DFT results

Task: estimate the HSE06 ΔSCF on r2SCAN+rVV10 geometries result for a Cl atom (in ClMoO2; bonded to Mo) of the adsorbed product of the step MoO2Cl2 → MoO2Cl* + Cl* on bare monoclinic HfO2(-111) (coverage 0.76 per nm²) (remark: not checked against measurements; the product may have lower forms).
Answer: Cl 2p3/2 BE shift (reference: Cl attached to Mo in MoO₂Cl₂ vapor) -1.57 eV

Q: What does PBEsol ΔSCF on r2SCAN+rVV10 geometries give for a Cl atom (in Cl3Si; bonded to Si, and to Zn of the surface) of reacted SiCl4 (split into Cl3Si (on O and Zn) and Cl (on Ga)) on pristine am-InGaZnO₄ surface (coverage 0.86 per nm²) (remark: not checked against measurements; one small patch, and a learned potential made the glass; other products may be lower)?
A: The Cl 2p3/2 BE shift (reference: Cl attached to Si in SiCl₄ vapor) is -0.50 eV.

Task: estimate the RPBE ΔSCF on r2SCAN+rVV10 geometries result for a Cl atom (in CH3AlCl; bonded to Al, and to Ni of the surface) of reacted AlMe2Cl (split into CH3AlCl (on Ni and Si) and CH3 (on Si)) on pristine NiSi(010) in the Pnma setting with b as the smallest lattice parameter (coverage 0.89 per nm²) (remark: not checked against measurements; the thin slab distorts; the surface is metastable, as it has a lower form; other products may be lower).
Answer: core-level Cl 2p3/2 binding-energy shift (relative to Cl bonded to Al in gaseous AlMe2Cl, after adding the adsorbate-free surface's work function) -1.89 eV

Q: What does r2SCAN ΔSCF on r2SCAN+rVV10 geometries give for a Cl atom (bonded to Hf, and to Ru of the surface; one of 2 alike) of intact adsorbed HfCp2Cl2 on Ru(0001) slab with an ordered (2×2) overlayer of O adatoms in threefold hcp positions (¼ monolayer) (coverage 0.99 per nm²) (remark: not checked against measurements)?
A: The core-level Cl 2p3/2 binding-energy shift (relative to Cl bonded to Hf in gaseous HfCp2Cl2, after adding the adsorbate-free surface's work function) is -0.61 eV, the initial-state part of the Cl 2p3/2 shift (relative to Cl bonded to Hf in gaseous HfCp2Cl2, after adding the adsorbate-free surface's work function) is 1.72 eV and the final-state (screening) part of the Cl 2p3/2 shift (relative to Cl bonded to Hf in gaseous HfCp2Cl2, after adding the adsorbate-free surface's work function) is -2.33 eV.

Task: estimate the PBEsol ΔSCF on r2SCAN+rVV10 geometries result for a Cl atom (bonded to Si, and to Zr of the surface) of intact adsorbed SiMe3Cl on clean m-ZrO₂(1̄11) (coverage 0.75 per nm²) (remark: not checked against measurements; at best metastable, as a reacted form is lower).
Answer: Cl 2p3/2 XPS chemical shift from Cl bound to Si in gas-phase chlorotrimethylsilane (TMSCl) -0.08 eV

Task: estimate the PBEsol ΔSCF on r2SCAN+rVV10 geometries result for a Cl atom (bonded to S; one of 2 alike) of intact adsorbed SOCl2 on Si-terminated bare CoSi₂(111) surface (outermost trilayer Si-Co-Si) (coverage 0.91 per nm²) (remark: not checked against measurements; at best metastable, as a reacted form is lower).
Answer: chemical shift of the chlorine 2p3/2 binding energy relative to chlorine bonded to sulfur in SOCl₂ vapour, corrected by adding the work function of the adsorbate-free surface -3.31 eV

Task: estimate the PBEsol ΔSCF on r2SCAN+rVV10 geometries result for a Cl atom (bonded to Hf; one of 2 alike) of intact adsorbed HfCl4 on bare (111)-oriented aluminum surface (coverage 0.91 per nm²) (remark: not checked against measurements).
Answer: chemical shift of the chlorine 2p3/2 binding energy relative to chlorine bonded to hafnium in HfCl₄ vapour, corrected by adding the work function of the adsorbate-free surface -3.41 eV

Task: estimate the r2SCAN ΔSCF on r2SCAN+rVV10 geometries result for a Cl atom (bonded to W) of intact adsorbed WOCl4 on bare RuAl(110) (coverage 1.00 per nm²) (remark: not checked against measurements; at best metastable, as a reacted form is lower; a charge-transfer final state, so the main line may lie higher).
Answer: chemical shift of the chlorine 2p3/2 binding energy relative to chlorine bonded to tungsten in WOCl₄ vapour, corrected by adding the work function of the adsorbate-free surface -3.39 eV and final-state contribution to the Cl 2p3/2 core-level shift relative to Cl bonded to W in gas-phase WOCl₄, with the work function of the adsorbate-free surface added -2.03 eV

Task: estimate the r2SCAN ΔSCF on r2SCAN+rVV10 geometries result for a Cl atom (in ClH3MoO3; bonded to Mo) of the adsorbed product of the step O-MoCl2(OH)2* + H2O → O-MoCl(OH)3* + HCl (earlier: MoCl5 binds at O-H and loses Cl as HCl, then H2O replaces the grafted group's Cl with OH, releasing HCl (twice)) on (101)-oriented α-cristobalite SiO₂ with a single-silanol surface concentration of 4.9 × 10¹⁴ cm⁻² (coverage 0.61 per nm²) (remark: not checked against measurements; the product may have lower forms).
Answer: Cl 2p3/2 BE shift (reference: Cl attached to H in HCl vapor) -3.38 eV, initial-state component of the Cl 2p3/2 binding energy shift with respect to Cl bound to H in gaseous HCl -1.16 eV and final-state relaxation contribution to the Cl 2p3/2 chemical shift from chlorine bonded to hydrogen in the free HCl molecule -2.22 eV

Task: estimate the PBEsol ΔSCF on r2SCAN+rVV10 geometries result for a Cl atom (bonded to Ta, and to Rh of the surface; one of 2 alike) of intact adsorbed TaCl5 on bare Rh(111) (coverage 1.01 per nm²) (remark: not checked against measurements).
Answer: Cl 2p3/2 core-electron binding energy (CEBE) shift vs. isolated TaCl₅ (Cl attached to Ta, 2.32 Å from the adjacent heavy atom), with the work function of the surface without adsorbate added -1.46 eV

Q: What does HSE06 ΔSCF on r2SCAN+rVV10 geometries give for a Cl atom (bonded to Al of the surface) of reacted HCl (split into Cl (on Al) and H (on N)) on bare AlN(10-10) (coverage 1.08 per nm²) (remark: not checked against measurements; other products may be lower)?
A: The Cl 2p3/2 BE shift (reference: Cl attached to H in HCl vapor) is -4.07 eV.

Q: What does PBEsol ΔSCF on r2SCAN+rVV10 geometries give for a Cl atom (in Cl4Ta; bonded to Ta, and to Mo of the surface; one of 2 alike) of the adsorbed product of the step TaCl5 → TaCl4* + Cl* on bare (110)-oriented molybdenum surface (coverage 0.89 per nm²) (remark: not checked against measurements; the product may have lower forms)?
A: The Cl 2p3/2 binding energy plus the adsorbate-free surface's work function, minus the mean 2p3/2 binding energy of the inequivalent Cl atoms bonded to Ta in gaseous TaCl₅ is -2.09 eV.

Task: estimate the HSE06 ΔSCF on r2SCAN+rVV10 geometries result for a Cl atom (in Cl3Ge; bonded to Ge; one of 3 alike) of reacted GeCl4 (split into Cl3Ge (on Si) and Cl (on Si)) on Si(100)-(2×1), with one H on each dimer atom (coverage 0.85 per nm²) (remark: not checked against measurements; other products may be lower).
Answer: Cl 2p3/2 BE shift (reference: Cl attached to Ge in GeCl₄ vapor) -2.87 eV

Q: What does HSE06 ΔSCF on r2SCAN+rVV10 geometries give for a Cl atom (bonded to Ga of the surface) of the adsorbed product of the step HfCl4 → HfCl3* + Cl* on bare GaN(10-10) (coverage 1.01 per nm²) (remark: not checked against measurements; the product may have lower forms)?
A: The Cl 2p3/2 BE shift (reference: Cl attached to Hf in HfCl₄ vapor) is -3.15 eV.

Task: estimate the PBEsol ΔSCF on r2SCAN+rVV10 geometries result for a Cl atom (bonded to Ge; Cl-Ge 2.13 Å; one of 3 alike) of intact adsorbed GeCl4 on amorphous Al₂O₃ with 7.2 OH groups/nm² (coverage 0.90 per nm²) (remark: not checked against measurements; one small patch, and a learned potential made the glass; the surface is metastable, as it has a lower form; a bond of the surface opens).
Answer: Cl 2p3/2 BE shift (reference: Cl attached to Ge in GeCl₄ vapor) -2.04 eV

Task: estimate the PBEsol ΔSCF on r2SCAN+rVV10 geometries result for a Cl atom (in Cl2Si; bonded to Si, and to Ir of the surface) of reacted SiH2Cl2 (split into Cl2Si (on Ir) and 2 × H (on Ir)) on bare Ir(111) (coverage 0.98 per nm²) (remark: not checked against measurements; other products may be lower).
Answer: chemical shift of the chlorine 2p3/2 binding energy relative to chlorine bonded to silicon in SiH₂Cl₂ vapour, corrected by adding the work function of the adsorbate-free surface -1.96 eV